| Compound | System | Method | Remark | Ratio of the proton's diffusivity to the deuteron's (at 100 °C) | Ratio of the proton's diffusivity to the deuteron's (at 200 °C) | Ratio of the proton's diffusivity to the deuteron's (at 300 °C) | Ratio of the proton's diffusivity to the deuteron's (at 400 °C) |
|---|---|---|---|---|---|---|---|
| interstitial hydrogen in amorphous indium zinc oxide (In:Zn = 1:2) | N = 156 atoms, sample 3 | r2SCAN + transition-state theory | a learned potential made the glass; not checked against measurements | 2.9 | 2.3 | 2.0 | 1.8 |
| interstitial H in amorphous InGaZnO4 of low density (5.53 g/cm³) | 168-atom sample no. 1 | r2SCAN + transition-state theory | a learned potential made the glass; not checked against measurements | 1.9 | 1.5 | 1.4 | 1.3 |
| interstitial hydrogen in amorphous indium tungsten oxide (In:W = 5:1) | N = 165 atoms, sample 5 | r2SCAN + transition-state theory | a learned potential made the glass; not checked against measurements | 1.6 | 1.5 | 1.5 | 1.5 |
| hydrogen interstitial (H_i) in a-In-Al-Zn-O with In:Al:Zn = 3:1:2 | N = 154 atoms, sample 4 | r2SCAN + transition-state theory | a learned potential made the glass; not checked against measurements | 1.2 | 1.2 | 1.2 | 1.2 |